DFT results

Formula  Symmetry  Case  Functional  Remark  Theoretical E$_{gap}$ [eV]  measured
CuAuZr$_2$  P4/mmm  -  HISS  -  0.0  -
Ag2HgGeTe4  I-4  -  DFT-r2SCAN  doubtful: the gap is so narrow that the bands may be crossed or inverted  0.1  -
Ag$_3$RbSe$_2$  P-3m1  keeping the CsAg$_3$Se$_2$ lattice  r2SCAN50  -  5.0  -
Nb$_2$Hf  P-62m  -  r2SCAN+rVV10  -  0.0  -
Mg$_4$Hg$_2$SeTe$_5$  P3m1  -0.8% uniaxial deformation along [11-20]  r2SCANh  -  0.7  -
LuScAu2O6  P2/m  +3% biaxial strain in the (100) plane  HISS  -  2.3  -
SiGe  Fmmm  -  DFT-HSE06  -  0.5  Si0.5Ge0.5 (alloy, amorphous): optical gap = 1.45 eV (film, hydrogenated a-Si,Ge:H, about 50 at.% Ge, glow discharge, Tauc plot)
Al$_4$Ga$_3$Ba  P4/mmm  -  DFT-HSE06  -  0.0  -
Sn  Fmmm  -  DFT-HSE06  -  0.0  Sn (α, Fd-3m): band gap = 0.0 eV (300 K)
CSi$_2$  I4$_1$/amd  -  HSE12s  -  0.0  -
AgY$_2$Si  Amm2  -  DFT-HSE06  -  0.0  -
GaRhMg  P-62m  -  BLYP  -  0.0  -
Al$_4$PAs$_3$  Pmm2  keeping the Ga$_4$PAs$_3$ lattice  DFT-HSE06  -  2.0  -
PrSeF  P4/nmm  on the lattice of PrSF  DFT-HSE06  -  1.5  -
trigonal NbLiO$_3$  -  +0.5% isotropic strain within the (11-20) plane  GW (G₀W₀@HSE06)  -  5.7  unstrained NbLiO3 (R3c): band gap = 3.9 eV
ThCr2Si2-type Co$_2$SrSi$_2$  I4/mmm  -1% isotropic strain within the (001) plane  SOGGA  -  0.0  -